{"formula": "Cu2ZrP2", "sg": "#164", "case": "+3% uniaxial strain along [0001]", "xc": "DFT-LDA", "lowest optical phonon frequency at Γ (imaginary shown as negative) [cm-1]": 112.4}
{"formula": "Y2ScPt6Pd3", "sg": "#12", "case": "+0.75% biaxial strain in the (010) plane", "xc": "PET-MAD-S 1.6 (machine-learned potential)", "lowest optical phonon frequency at Γ (imaginary shown as negative) [cm-1]": 62.99}
{"formula": "HgZn3Se2Te2", "sg": "#156", "xc": "PET-MAD-S 1.6 (machine-learned potential)", "lowest optical phonon frequency at Γ (imaginary shown as negative) [cm-1]": 24.77}
{"formula": "Zn2TiSnO6", "sg": "#146", "case": "on the lattice of Zn2TiGeO6", "xc": "PBE0+SOC", "lowest optical phonon frequency at Γ (imaginary shown as negative) [cm-1]": 132.5}